monoclinic HfO2, tungsten substitutional on hafnium paired with the oxygen self-interstitial, charge +1, spin 1/2, about C1 symmetry, nucleus: O with 3 Hf at 2.03 to 2.17 Å, 2.58 Å from the atom with the most spin
functional: HSE06
remark: this charge is never the stable one
Fermi contact hyperfine coupling a_iso of ¹⁷O: -6.69 MHz
electron–nuclear dipolar coupling constant T for ¹⁷O (A∥ = A_iso + 2T): -4.81 MHz
atomic spin population (Voronoi partitioning): 0.026 electrons
s-projected spin magnetization within the atom's PAW sphere: 0.001 electrons
PAW-sphere p spin population of the atom: 0.023 electrons

theta-Al2O3, hafnium substitutional on aluminum paired with a magnesium substitutional on aluminum, charge -1, spin 1/2, on the Al site with 6 O at a mean 1.93 Å and the Al site with 6 O at a mean 1.93 Å, about C1 symmetry, nucleus: O with 3 Al at 1.78 to 1.83 Å, 3.18 Å from the atom with the most spin
functional: DD-PBE0 on HSE06 geometries
Fermi contact hyperfine coupling a_iso of ¹⁷O: -99.2 MHz
electron–nuclear dipolar coupling constant T for ¹⁷O (A∥ = A_iso + 2T): -9.52 MHz
¹⁷O quadrupole coupling constant: 3.55 MHz
atomic spin population (Voronoi partitioning): 0.080 electrons